Simulation summary

We ran PBEsol ΔSCF on r²SCAN geometries on a complex of a tantalum substitutional on hafnium and a silicon substitutional on hafnium (TaHf–SiHf) in HZO (No. 7) (polar orthorhombic phase, Hf and Zr in alternate (001) planes, charge +1, atom: Ta with 7 O at 1.91 to 2.29 Å, part of the defect) (remark: such values missed their lab check, which had only other elements; the frozen core may make Ta's shifts 10 to 20% too large) and found that its Ta 4f XPS chemical shift vs. Ta on the Hf site (q = +1) is -0.29 eV.